{"compound": "monoclinic Au2Al2SeS3", "space_group": "Cm", "method": "HSE06", "average distance from the Al site to its 4 nearest neighbors [Å]": 2.373}
{"compound": "monoclinic Li2AcAlSe3S", "space_group": "Cm", "method": "r²SCAN", "average distance from the Al site to its 4 nearest neighbors [Å]": 2.350}